With TPSS, we obtain for a Hf_{Ta} center in strontium metatantalate (P4/mmm, tetragonal) (1 in 8) (remark: doubtful: it includes the strain energy of another functional's geometry) a substitution energy E_sub of 0.38 eV. With DFT (PBEsol), we obtain for wulfenite (lead(II) molybdate) (I41/a, tetragonal) a C44 of 25.86 GPa, a Poisson's ratio (Hill) of 0.343, a longitudinal wave speed c_L in a polycrystal of 3.976 km s⁻¹, a speed of sound (shear waves, polycrystal) of 1.945 km s⁻¹ and a Debye characteristic temperature from elastic data of 266.0 K. Measurements on it find a C44 of 26.4 GPa (wulfenite, single crystal, 298 K), a Poisson's ratio of 0.35, a longitudinal speed of sound of 3.83 km/s (298 K), a transverse speed of sound of 1.876 km/s (298 K, Hill average from single-crystal elastic constants, ultrasonic pulse) and a Debye temperature of 190 K (scheelite, from elastic constants). With r2SCAN meta-GGA, we obtain for a Hg_{Ag} center in Au6Ag2Zn3 (C2/m, monoclinic) (1 in 6) a D(E) averaged from about 0.4 eV below to about 0.4 eV above E_F of 0.238 states/eV per atom. With HSEsol, we obtain for Mn5Si3 (P63/mcm, hexagonal) a D(E) averaged from about 0.4 eV below to about 0.4 eV above E_F of 0.314 states/eV per atom. With HISS, we obtain for the Cd3ZnS3Te(11-20) surface (P3m1, trigonal) (10.3 Å film) a theoretical band-gap energy of 2.40 eV. Calculations on a H_{i}^0 center in Ti3TaC2N2 (R-3m, rhombohedral) (32-atom cell, from the pure elements) with r2SCAN+SOC yield a formation energy of 1.76 eV. With HSE06 hybrid DFT, we obtain for a Va_{Ag}^0 center in Ca2Pd3Ag (R-3m, rhombohedral) (24-atom cell, from the pure elements) (remark: doubtful: it includes the strain energy of another functional's geometry) a formation energy of 1.30 eV. With r2SCAN meta-GGA, we obtain for Cs2Mg2Zn6As5P (Fmm2, orthorhombic) a theoretical density of 4.858 g/cc, a mean nearest-neighbour distance of 2.680 Å, a unit cell dimension a of 8.351 Å, a unit-cell parameter b of 8.527 Å, a length of lattice vector c of 21.36 Å and a mean bond length at the As site for 4-fold coordination of 2.542 Å. Calculations on a neutral Ge vacancy (next to 1 Ge, 2 Si and 1 Sn) in Si5Ge4Sn (Cm) (30-atom cell, from the pure elements) with HSE06 hybrid DFT (remark: doubtful: it includes the strain energy of another functional's geometry) yield a formation energy of 2.42 eV. Calculations on the CsAcTe2(11-20) surface (R-3m, rhombohedral) (9.7 Å film) with r2SCAN meta-GGA yield a conduction band minimum below the vacuum level of 2.16 eV. Calculations on Cd substituting for In in Au3Ag7In2 (P2/m) (1 in 4) with r2SCAN-L yield a D(E) averaged from about 0.4 eV below to about 0.4 eV above E_F of 0.314 states/eV per atom. Calculations on a neutral Se vacancy (next to 1 In and 2 Sb) in a sheet of InSbSe3 (20-atom cell) with HSE06 hybrid DFT yield a theoretical electronic gap between occupied and empty levels of 0.420 eV. Calculations on Hf2NiCu3Al2 (P3m1, trigonal) with GAM yield a D(E) averaged from about 0.2 eV below to about 0.2 eV above E_F of 0.469 states/eV per atom. With r2SCAN meta-GGA, we obtain for a Sc_{Y} center (next to 3 Bi, 2 Ga and 10 Y) in Y10Ga3Bi3 (P-62m, hexagonal) (1 in 20) a D(E) averaged from about 0.4 eV below to about 0.4 eV above E_F of 0.632 states/eV per atom. With r2SCAN+rVV10, we obtain for a Zr_{Cr}^0 center in ZrTi3CrC5 (R3m, rhombohedral) (40-atom cell) a D(E) averaged from about 0.4 eV below to about 0.4 eV above E_F of 0.227 states/eV per atom, a spin polarization ratio near the Fermi energy of 34.89 %, a M_tot per cell of 4.652 Bohr magnetons and a maximum local spin moment of 1.810 Bohr magnetons. Calculations on CaAg2In (Fm-3m, cubic) with r2SCAN meta-GGA yield an E_f of -0.32 eV/atom. With DFT (PBEsol), we obtain for the Au3Cu2(110) surface (I4/mmm, tetragonal) (4.0 Å film) a specific surface energy of 1.38 J m-2. As measured, Cu0.4Au0.6 (alloy) has a mean surface energy of 0.91 J/m² (1123 K). With MS0, we obtain for a Cd_{Mg} center (site 2 of 6) in Mg4YCu (Cmmm, orthorhombic) (1 in 32) a D(E) averaged from about 0.4 eV below to about 0.4 eV above E_F of 0.507 states/eV per atom. With GFN1-xTB (tight binding), we obtain for Te substituting for Se (next to 3 Mo) in NbMo3S4Se4 (Pmm2) (1 in 8) a D(E) averaged from about 0.4 eV below to about 0.4 eV above E_F of 0.377 states/eV per atom. With MACE-MPA-0 (machine-learned potential), we obtain for Ta2Mn (I4/mmm) a C44 of 107.7 GPa, a Poisson's ratio (Hill) of 0.336, a longitudinal wave speed c_L in a polycrystal of 5.164 km s⁻¹, a speed of sound (shear waves, polycrystal) of 2.564 km s⁻¹ and a Debye characteristic temperature from elastic data of 342.8 K. Calculations on Ti2WB2 (P4/mbm) with PET-OMat-S (machine-learned potential) yield a bulk elastic modulus of 231 GPa. With r2SCAN+rVV10, we obtain for the orthorhombic yttrium nickelate(100) surface (11.0 Å film) a theoretical band-gap energy of 0.00 eV. Calculations on a neutral Ag-on-Zn antisite (site 1 of 2) in AgCuZn2 (I-4m2) (36-atom cell) with DFT (PBEsol) yield a D(E) averaged from about 0.4 eV below to about 0.4 eV above E_F of 0.242 states/eV per atom. Calculations on a film with its surfaces parallel to the (110) planes of MgMnAu2 (about 9 Å thick, with Cd for the outermost Mg) with DFT (PBEsol) yield a theoretical band-gap energy of 0.00 eV.